- perovskite (CaTiO3)_8 containing 4 Ca-site Ba and 4 Ti-site Hf, single quasirandom supercell with P1 symmetry at zero stress, pseudocubic axes a, b, c from shortest to longest: PBEsol on r2SCAN+rVV10 geometries (remark: not checked against measurements) mean Born dynamical charge of titanium in the a direction 6.13 e, average Born effective charge of Ti along the b axis 5.92 e, mean Z*_cc(Ti) 5.26 e, mean Born dynamical charge of hafnium in the a direction 6.03 e, average Born effective charge of Hf along the b axis 6.03 e, mean Z*_cc(Hf) 5.79 e
- rutile TiO2 with 1 Y for Ti and 1 V for Ti in 16 formula units, lowest arrangement found, stress-free, space group P1, the ideal rutile cell's axes a ≤ b: PBEsol on r2SCAN+rVV10 geometries (remark: not checked against measurements; the rutile cell can't hold a distortion that may lower it) mean Born dynamical charge of titanium in the a direction 5.99 e, average Born effective charge of Ti along the b axis 5.99 e, mean Z*_cc(Ti) 7.38 e, mean Born dynamical charge of vanadium in the a direction 6.28 e, average Born effective charge of V along the b axis 6.19 e, mean Z*_cc(V) 6.16 e
- perovskite (SrTiO3)_8 containing 2 Sr-site Na and 2 Ti-site Ta, one quasirandom supercell, relaxed to zero stress, Cm, pseudocubic axes chosen so that a ≤ b ≤ c: PBEsol on r2SCAN+rVV10 geometries (remark: not checked against measurements) mean Born dynamical charge of titanium in the a direction 6.70 e, average Born effective charge of Ti along the b axis 6.87 e, mean Z*_cc(Ti) 6.87 e, mean Born dynamical charge of tantalum in the a direction 7.71 e, average Born effective charge of Ta along the b axis 8.04 e, mean Z*_cc(Ta) 8.04 e